DFT results

[PBEsol] trirutile magnesium ditantalate: lowest zone-centre optic mode frequency (negative when imaginary) = 31.54 cm^-1
[LC-ωPBE] BCu2GaS4 (space group I-4, #82), +1.5% uniaxial strain along [100]: lowest zone-centre optic mode frequency (negative when imaginary) = 90.47 cm^-1